formula	symmetry	case	functional	remark	result
CdI2-type iron dibromide	-	isolated sheet, layer number N = 1	RPBE	-	mean density of states in a window of roughly ±0.2 eV centred on E$_F$ 0.857 states/eV per atom; electron spin polarization in an energy window around E$_F$ -100 %; largest atomic spin magnetic moment 3.402 Bohr magnetons
MnFePBr	Pmm2	sheet, 1 layer	rVV10	-	mean density of states in a window of roughly ±0.2 eV centred on E$_F$ 0.736 states/eV per atom; electron spin polarization in an energy window around E$_F$ 46.43 %; largest atomic spin magnetic moment 2.367 Bohr magnetons
fcc calcium metal	-	(110) surface, d$_{slab}$ = 9.6 Å	GGA-PBEsol	-	mean density of states in a window of roughly ±0.2 eV centred on E$_F$ 1.474 states/eV per atom
La$_2$NiS$_4$	No. 139	(100) surface, d$_{slab}$ = 9.4 Å	GGA-PBE	-	mean density of states in a window of roughly ±0.2 eV centred on E$_F$ 0.473 states/eV per atom; largest atomic spin magnetic moment 0.981 Bohr magnetons
Ti3O5	-	(001) film, about 10 Å thick	GGA-PBEsol	-	mean density of states in a window of roughly ±0.2 eV centred on E$_F$ 0.474 states/eV per atom; largest atomic spin magnetic moment 0.000 Bohr magnetons
ThCr2Si2-type BaRh$_2$As$_2$	No. 139	(101) surface, d$_{slab}$ = 7.7 Å	r²SCAN	-	mean density of states in a window of roughly ±0.2 eV centred on E$_F$ 0.290 states/eV per atom
CsCl-type ruthenium monoaluminide	-	(110) surface, d$_{slab}$ = 12.6 Å	GGA-PBE	-	mean density of states in a window of roughly ±0.2 eV centred on E$_F$ 0.929 states/eV per atom
MgW	Cmmm	(100) surface, 8.4 Å film	DFT-LDA	-	mean density of states in a window of roughly ±0.2 eV centred on E$_F$ 0.829 states/eV per atom
Janus PtSSe	No. 156	-	r²SCAN	doubtful	mean density of states in a window of roughly ±0.2 eV centred on E$_F$ 0.107 states/eV per atom
CaAu$_2$Cd	-	(110) thin film, ca. 7 Å thick, outermost calcium exchanged for silver	optB86b-vdW	doubtful	mean density of states in a window of roughly ±0.2 eV centred on E$_F$ 0.431 states/eV per atom
NbMoS4	Cm	-	GGA-PBEsol	-	mean density of states in a window of roughly ±0.2 eV centred on E$_F$ 0.475 states/eV per atom
Hf$_2$ZrCN$_2$	No. 164	(10$\bar{1}$0) surface, d$_{slab}$ = 11.2 Å	GGA-PBEsol	-	mean density of states in a window of roughly ±0.2 eV centred on E$_F$ 0.283 states/eV per atom
rock-salt scandium monosulphide	No. 225	(001) surface, d$_{slab}$ = 7.7 Å	GGA-PBE	-	mean density of states in a window of roughly ±0.2 eV centred on E$_F$ 0.464 states/eV per atom
CrFeTe$_2$	No. 44	-	DFT-LDA	-	mean density of states in a window of roughly ±0.2 eV centred on E$_F$ 0.979 states/eV per atom; electron spin polarization in an energy window around E$_F$ -29.09 %; largest atomic spin magnetic moment 3.180 Bohr magnetons
TiSnS$_4$	No. 10	-	RPBE	-	mean density of states in a window of roughly ±0.2 eV centred on E$_F$ 0.154 states/eV per atom
MnRuP$_2$	No. 26	-	GGA-PBE	-	mean density of states in a window of roughly ±0.2 eV centred on E$_F$ 0.550 states/eV per atom; electron spin polarization in an energy window around E$_F$ -23.53 %; largest atomic spin magnetic moment 0.308 Bohr magnetons